When Cd0.4Zn0.6O (alloy, wurtzite, P63mc) is measured, the optical gap is 2.95 eV (direct, electrodeposited polycrystalline film, optical transmission). At the HSE06 hybrid DFT level, Cd2Zn3O5 (space group Cm) (+2.4% uniaxial strain along [100]) shows a theoretical energy gap of 1.60 eV.